Simulation summary

a-SiO₂ terminated by OH at an areal density of 4.1 nm⁻², band of the Si-O stretch of OH bonded to Si (mixed with the motion of the slab's own bonds; the lower in wavenumber of 2 such; 3 modes per cell), 1.5 nm² cell by rev-vdW-DF2 (remark: one small patch, and a learned potential made the glass) => mean length of the stretching bonds 1.640 Å